DFT results

amorphous SiO$_2$ surface at a coverage of 4.1 Si-CH$_3$ groups per nm², C atom (in C2H4O; bonded to H, O and C, and to C of the surface) of reacted MeCHO (turned into C3H7O (with CH3 from the slab, on Si)), coverage 0.69 per nm² | r2SCAN on r2SCAN+rVV10 geometries (remark: one small patch, and a learned potential made the glass; other products may be lower) | net Bader charge of the carbon atom in the ground state 0.52 e | C Bader charge (core-hole state, incl. hole charge) -0.56 e | increase in the adsorbate's Bader electron population with the core hole (an overestimate of the charge transfer) 0.64